LMBJ gives AlGaTe₃ [Cc, no. 9] a calculated band gap of 0.87 eV. HSE12 gives SnGe₂S₆ [C2/c, no. 15] a calculated smallest direct gap of 3.376 eV.